c-boron nitride, C_B, charge 0, spin 1/2, about C3v symmetry, nucleus: B with 4 N at 1.55 to 1.60 Å, 2.56 Å from the atom with the most spin, mean of 6 alike
functional: r²SCAN on HSE06 geometries
remark: this charge is never the stable one; in a test radical the isotropic part was over 25% off the all-electron value
isotropic ¹¹B hyperfine coupling constant: 5.80 MHz
A_dip(¹¹B) (A∥ = A_iso + 2A_dip): 1.17 MHz